Calculated properties

| Compound | Symmetry | System | Method | Remark | Result |
|---|---|---|---|---|---|
| ZnF2(110) with one added ZnF2 unit | - | ligand transfer F* + SiHCl(CH3)2 → Cl* + SiHF(CH3)2, which hands Cl to the added Zn atom (originally bonded to 5 F), 1.65 nm² surface cell | rev-vdW-DF2//r2SCAN+rVV10 | r2SCAN+rVV10 missed its lab check on barriers; a more strongly bound state lies off this path; the product has a lower form | overall barrier (largest rise from any state to a later one, desorption included) 0.83 eV |
| hafnium zirconate | Pc, monoclinic | Sr replacing Hf (Sr_Hf), total magnetic moment 1 μB for q = -1 and 0 μB for q = -2 | HISS | one charge is never the lowest (negative U); the host also self-traps holes; such values missed their lab check | vertical photoionization energy (hole release from charge -1) 3.27 eV |
| oxidative addition reaction Pt(CH2CHCH2)2 + HBr → PtH(CH2CHCH2)2Br in the gas phase | - | - | ωB97M-V//ωB97X-D3(BJ) | this method missed its lab check on transition metals' reaction enthalpies; the path may end in a higher isomer of the product | reaction enthalpy at 298 K -4.9 kJ/mol; Gibbs energy of reaction at 100 °C and 1 bar 49.7 kJ/mol; Gibbs energy of reaction at 200 °C and 1 bar 64.7 kJ/mol; Gibbs energy of reaction at 300 °C and 1 bar 79.8 kJ/mol; Gibbs energy of reaction at 400 °C and 1 bar 94.9 kJ/mol |
| oxidative addition reaction Mo(CH2CHCHCH2)2 + H2 → MoH2(CH2CHCHCH2)2 in the gas phase | - | - | r2SCAN-D4//ωB97X-D3(BJ) | the same calculation in ωB97M-V missed its lab check on transition metals' reaction enthalpies | reaction enthalpy at 298 K -110.1 kJ/mol |
| C at the Σ13 (510)[001] symmetric tilt grain boundary in bcc W | - | interstitial, 3.91 solute atoms per nm² | PBEsol+SOC + Landauer transport | the same calculation in r2SCAN missed its lab check on pure metals' clean boundaries; may not be converged | specific resistance added to the clean boundary's 0.623 fΩ m²; specific resistance 1.57 fΩ m²; mean electron reflection probability 56.0 %; Landauer conductance per area 0.3578 ×10¹⁵ S/m² |
| monoclinic zirconium(IV) oxide | P21/c, monoclinic | F–N defect pair (F_O–N_O), charge -1, spin 1/2, on the O site with 4 Zr at a mean 2.21 Å and the O site with 3 Zr at a mean 2.09 Å, about C1 symmetry, nucleus: Zr with 7 O at 2.08 to 2.26 Å, 3.24 Å from the atom with the most spin | HSE06 hybrid DFT | hardly checked against measurements for such a metal; much of the isotropic part may be the PAW potential's error; the isotropic part is numerically unsure by about 3 MHz; the orbital term is left out, and may be large; the isotropic part lacks core polarization | principal ⁹¹Zr hyperfine value (smallest in size) 19.0 MHz; principal ⁹¹Zr hyperfine value (middle in size) 38.0 MHz; principal ⁹¹Zr hyperfine value (largest in size) 42.5 MHz |
| a-InGaO (In:Ga = 2:1) | - | O atom (bonded to 3 In; 2.69 Å from the defect) at an O vacancy (charge +2; the missing O was bonded to 2 In and 1 Ga; nearest metals In at 2.2 Å, In at 2.2 Å, Ga at 2.9 Å, In at 3.1 Å and Ga at 3.2 Å) | LAK on r2SCAN geometries | such values missed their lab check; a learned potential made the glass | quadrupole coupling C_Q of ¹⁷O 4.90 MHz |
| thermal atomic layer deposition of Cu on Cu(111) using [CuI]3 and (CH3)3CNH2 | - | doses: 10 Pa for 2 s then 100 Pa for 10 s, with 5 s purges | a mean-field microkinetic model on optB88-vdW//rev-vdW-DF2 (worse than guessing on published processes) | this model missed its lab check; growth may be false or begin too cold, as the functionals may put it too far downhill; no growth of Cu | net Cu growth per cycle (100 °C) 0.00 atoms/nm²; net Cu growth per cycle (200 °C) 0.00 atoms/nm² |
| pristine Pd(111) | - | As atom (bonded to 3 Pd of the surface) of reacted AsH3 (split into As (on Pd) and 3 × H (on Pd)), at a coverage of 0.95/nm² | r2SCAN ΔSCF on r2SCAN+rVV10 geometries | not checked against measurements; other products may be lower | core-level As 3d5/2 binding-energy shift (relative to As bonded to 3 H in gaseous AsH3, after adding the adsorbate-free surface's work function) -2.94 eV; initial-state part of the As 3d5/2 shift (relative to As bonded to 3 H in gaseous AsH3, after adding the adsorbate-free surface's work function) 1.51 eV; final-state (screening) part of the As 3d5/2 shift (relative to As bonded to 3 H in gaseous AsH3, after adding the adsorbate-free surface's work function) -4.45 eV |
| hydroxylated bixbyite In2O3(111), with 3.4 bridging OH per nm² | - | reaction O-H* + O-In(acac)2* → (O)2In(acac)* + Hacac (later ligand exchange; following O-H* + In(acac)3 → O-In(acac)2* + Hacac; the grafted In is bonded to one O and one OH of the surface), 1.78 nm² cell | RPBE//r2SCAN+rVV10 | r2SCAN+rVV10 missed its lab check on barriers; a higher saddle may lie on the way; may be largely strain | activation barrier 2.17 eV; reverse barrier (from the adsorbed products) 0.32 eV; overall barrier (largest rise from any state to a later one, desorption included) 2.17 eV |
| beta-Ga2O3 | C2/m | Pb on Ga's site, octahedral Ga site, charge +1, no free-carrier scattering, 1e20 defects/cm³, averaged over directions | PBEsol (partly with r2SCAN force constants) + T-matrix and Boltzmann transport | the same calculation in r2SCAN missed its lab check on dopants that give free carriers; the defect's scattering is probably a little low | lattice thermal conductivity at 300 K (with only the defect's force-constant change) 15.5 W/(m K) |
| O interstitial near the amorphous HfO2/amorphous In2O3 interface | - | 1.1 Å into the amorphous In2O3 from interface 2, bonded to 2 In + 1 O at charge +2, bonded to 1 Hf + 3 In at charge -2 | r2SCAN meta-GGA | one site in one model; a metastable level in HSE06; the glass itself may hold the carrier; includes a wider rearrangement of the stack; the defect moves or rebonds away from this site; not converged with the cell's size; its depth differs with its charge; the same calculation in HSE06 missed its lab check | transition level above valence band of amorphous In2O3 (+1/0) 0.19 eV |